Task: estimate the vdW-DF2 result for a sheet of SnO2 (+2% uniaxial strain in its plane, at right angles to a shortest lattice vector, other dimensions held).
Answer: E<sub>strained</sub> − E<sub>unstrained</sub> 4.031 meV atom⁻¹ and σ<sub>2D</sub> (uniaxial, tensile positive) 1.991 N/m